First-principles data

compound, space group, case, theory, remark, result
gas-phase dissociation GeEtCl2 → GeCl2 + C2H5, -, -, CCSD(T)//ωB97X-D3(BJ), not checked against measurements, bond dissociation energy (BDE) at 0 K 1.18 eV
hydrogenated amorphous silicon carbonitride (SiCN:H) with 21% H (modelled as Si46N32C26H28), -, "reaction Si-N + HF → Si-F + H-N of one molecule with one Si-N bond, at one 1.79 Å bond picked for a low product, with the attacked Si bonded to 1 H and 3 N, and the leaving N to 3 Si at angles of 89° and 120° to the bond", r2SCAN on r2SCAN+rVV10 geometries, "barely checked against measurements; the glass is a bond-switching model; this glass's gap and easiest reactions may be those of defects; probably about 0.2 eV too low, to judge by coupled cluster on molecules; the highest of 2 saddles", transition-state energy relative to the gas-phase molecule and pristine glass 0.31 eV; E_act with respect to the molecule's most favorable state next to the bond 0.82 eV
amorphous InGaZnO4, -, "O atom (bonded to 2 In, 1 Ga and 1 Zn; 2.98 Å from the defect) at an O vacancy (charge 0; the missing O was bonded to 2 Ga and 1 Zn; nearest metals Ga at 1.6 Å, Zn at 1.6 Å, Ga at 1.7 Å, Zn at 3.1 Å and In at 3.3 Å)", r²SCAN, such values missed their lab check; a learned potential made the glass, ¹⁷O quadrupole coupling C_Q (eQV_zz/h) 2.19 MHz; electric-field-gradient (EFG) asymmetry η 0.50
O* + HI* → I* + OH* on Co(0001), -, -, harmonic transition-state theory on rev-vdW-DF2, "this method missed its lab check on barriers; no saddle, as the path falls straight to the products", "log10 of the forward rate constant in s⁻¹ at 200 °C, per site at unit coverages 12.6; log10 of the forward rate constant in s⁻¹ at 300 °C, per site at unit coverages 12.6; log10 of the forward rate constant in s⁻¹ at 400 °C, per site at unit coverages 12.6; log10 of the reverse rate constant in s⁻¹ at 300 °C, per site at unit coverages -1.6"
Al(C2H5)3F* on Al-terminated RuAl(100), -, -, rev-vdW-DF2, "some starts fell apart, so it may be short-lived", "minimum adsorbate–surface F–Al distance 1.83 angstrom; maximum Al-C bond length within the adsorbate 2.03 angstrom; r_max(C–C), adsorbate-internal bonds 1.54 angstrom; intramolecular Al–F bond length of the adsorbed species 1.87 angstrom"
scission of Si3H8* into SiH3SiHSiH3* and H* on the (011) face of IrSi terminated by Si (axes b < a < c), -, -, optB88-vdW//rev-vdW-DF2, the same calculation in rev-vdW-DF2 missed its lab check; it probably has a faster way to split; no saddle was found on the path; the top lies below the separated reactants or products, proposed-path barrier height above the adsorbed initial state -0.01 eV; peak energy of the proposed reaction pathway with respect to the gaseous reactant -0.64 eV
"HNMe2 adsorbed on AlN(0001), with NH2 on three in four of the top Al atoms and NH3 on the rest", -, "molecular adsorption, coverage 1.00 nm⁻²", rev-vdW-DF2//r2SCAN+rVV10, not checked against measurements; the slab has an unscreened polarization field, "E_slab+ads − E_slab − E_ads,free -0.43 eV"
"Hf0.5Zr0.5O2:Al,Ce (P21/c monoclinic), Al on 12.5% and Ce on 6.25% of cation sites, compensating vacancies on 3.12% of O sites", -, "stress-free, Hf13Zr13Al4Ce2O62 SQS supercell, one configuration", GGA-PBEsol, not checked against measurements, calculated bandgap energy (counting any defect levels) 1.80 eV
the reaction Si2H6* + F* → SiH3SiH2* + HF* on Si-terminated TaSi2(10-12), -, -, rev-vdW-DF2, not checked against measurements; an adsorbate has partly split, "energy change of the surface reaction, each species adsorbed on its own 0.88 eV"
gas-phase dissociative electron attachment e⁻ + BH(NHMe)2 → B(NHMe)2 + H⁻, -, -, B2GP-PLYP-D3(BJ)//ωB97X-D3(BJ), not checked against measurements, thermochemical threshold Eth(0 K) 4.00 eV
reaction Al(N(CH3)2)(Me-amd)* → Al(Me-amd)* + N(CH3)2* on Al-terminated θ-CuAl2(001), -, "Me-amd: N,N'-dimethylacetamidinate", optB88-vdW//rev-vdW-DF2, the same calculation in rev-vdW-DF2 missed its lab check, "ETS − EIS, with the adsorbed reactant as initial state 0.70 eV"
polar orthorhombic HfO2, "Pca2_1, No. 29", "substitutional Ti impurity at the Hf site (Ti_Hf), overall spin moment 1 μB when the defect charge is -1, 2 μB when it is -2", DD-r2SCAN, such values missed their lab check, "relaxation energy in charge state -1, from the equilibrium geometry of charge state -2 1.01 eV; HR factor, q = -1, starting at the q = -2 geometry 17; effective phonon energy ħΩ in charge state -1, along the -1/-2 configuration coordinate 54 meV; relaxation energy in charge state -2, from the equilibrium geometry of charge state -1 0.96 eV; HR factor, q = -2, starting at the q = -1 geometry 17; effective phonon energy ħΩ in charge state -2, along the -1/-2 configuration coordinate 51 meV"
the reaction Ru(C6H6)(chd)* → Ru(C6H6)* + chd* on Ru(0001) precovered with 10.1 H per nm², -, "1.59 nm² cell, chd: 1,3-cyclohexadiene", r2SCAN+rVV10//rev-vdW-DF2, "the same calculation in rev-vdW-DF2 missed its lab check on clean surfaces' barriers; the search may have missed a lower arrangement of the layer; the clean surface's value is doubtful; only an estimate, as no saddle converged; it binds differently on the clean surface", "ΔEa,app (covered − clean), with gas-phase reference states 4.44 eV"
"Br_Sc in Al3Sc(111) (Al/Sc-terminated, site depth 0.2 Å)", -, Br displaced from the lattice site after relaxation, rev-vdW-DF2, this method missed its lab check on pure metals, "formation energy of substitutional Br on the Sc site relative to HBr(g) − 1/2 H2(g) and Sc(s) 0.55 eV; E_seg (vs. equivalent site 4.9 Å deep, negative when this site is preferred) -3.78 eV"
"polar orthorhombic (Pca2_1) ZrO2, La on 12.5% of cation sites, Si on 6.25% of cation sites, compensating O vacancies on 3.12% of O sites", -, "stress-free, Zr26La4Si2O62 SQS supercell, one configuration", r2SCAN+rVV10, not checked against measurements; the polar phase is strongly distorted, lattice parameter a 5.364 angstrom; b lattice parameter 5.123 angstrom; c-axis lattice parameter 5.157 angstrom
"amorphous mixed oxide of indium, gallium and zinc in the atomic proportions 1:2:1", -, "In atom (bonded to 5 O; 3.83 Å from the defect) at an O vacancy holding one H (charge +1; as H on metal; the missing O was bonded to 1 In and 2 Ga; nearest metals Ga at 1.8 Å, In at 1.9 Å, Ga at 2.2 Å, Ga at 3.6 Å and Ga at 3.7 Å)", r²SCAN, "such values missed their lab check, which had only other elements; a learned potential made the glass; includes a lasting rearrangement of the glass", ¹¹⁵In nuclear quadrupole coupling constant (C_Q) -179 MHz; electric-field-gradient (EFG) asymmetry η 0.54
reaction Mo((CH3)3CN)(N(CH3)2)2* → Mo((CH3)3CN)(N(CH3)2)* + N(CH3)2* on Mo(321), -, -, harmonic transition-state theory on rev-vdW-DF2, this method missed its lab check on barriers; a ligand is bound by another atom than usual, "log10 of the reverse rate constant in s⁻¹ at 300 °C, per site at unit coverages -1.2"
otherwise H-covered Si(001)-2×1, -, "reaction AsH2* + H* → AsH* + H2(g) (elimination from an adsorbed fragment; the group's H leaves with the other site's H) at the two atoms of one dimer (Ge-AsH2 and Ge-H), 2.36 nm² cell", r2SCAN+rVV10, not checked against measurements; its electronic state is in doubt; the path's product lies well above the lowest, "overall reaction energy, products separated 1.77 eV; product desorption energy 0.02 eV"
gaseous HfCl3(O2CH), -, name: trichloro(formato)hafnium, binary-encounter-Bethe (BEB) theory on Hartree-Fock orbitals with an ωB97M-V threshold, not checked against measurements; Hartree-Fock's electronic state may differ from DFT's, total electron impact ionisation cross-section at 100 eV 15.8 Å²; total electron impact ionisation cross-section at 200 eV 12.9 Å²; total electron impact ionisation cross-section at 500 eV 7.69 Å²; total electron impact ionisation cross-section at 1000 eV 4.70 Å²
"H2S on θ-TaN(0001), clean Ta-terminated slab", -, "molecular adsorption, coverage 1.12 nm⁻²", RPBE, "the same calculation in r2SCAN+rVV10 missed its lab check; the surface is metastable, as it has a lower form; at best metastable, as a reacted form is lower in r2SCAN+rVV10", "E_slab+ads − E_slab − E_ads,free -1.03 eV"
gas-phase reaction CH2CCHC(CH2)OH → CH2CCCCH2 + H2O, -, -, optB88-vdW//PBE0-D3(BJ), the same calculation in ωB97M-V missed its lab check on main-group barriers, Eyring activation enthalpy at 298 K (single step) 294.3 kJ mol⁻¹
HfSiO4, I41/amd, "vacancy of Hf, charge -1, spin 1/2, about C1 symmetry, nucleus: Si with 4 O at 1.61 to 1.69 Å, 1.69 Å from the atom with the most spin", HSE, this charge is never the stable one, site spin magnetisation (Voronoi-cell integration) -0.004 electrons; s-projected spin magnetization within the atom's PAW sphere -0.004 electrons; net p-electron spin within the atom's projector augmented-wave sphere -0.009 electrons; d-orbital spin population in the atom's PAW sphere 0.003 electrons
aqueous cleavage of the Sn-O bond of Sn(CH3)(OH)2-OSn(OH)2CH3 (a cluster model of a tin-oxo resist) by acid hydrolysis with H3O⁺, -, "hydrolytic pathway, 1 M etchant, 3 added explicit waters", LC-ωPBE-D3(BJ)/SMD//B3LYP-D4, "this method missed its lab check; no saddle was found, so a constrained structure stands in for it; includes the metal's uptake of water; the metal may hold too few waters; forms with a further bridge, which can be much lower, were left out", free energy change from the separate reactants to the Sn-O bond-breaking transition state at 25 °C -11.5 kJ mol⁻¹
gas-phase reaction [AlMe2(NH2)]2 → 2 AlMe2(NH2), -, -, a collision-limit estimate on PBE0-D3(BJ), not checked against measurements, log10 of an upper bound on the high-pressure rate constant in s⁻¹ at 200 °C -6.3; log10 of an upper bound on the high-pressure rate constant in s⁻¹ at 300 °C -1.7; log10 of an upper bound on the high-pressure rate constant in s⁻¹ at 400 °C 1.4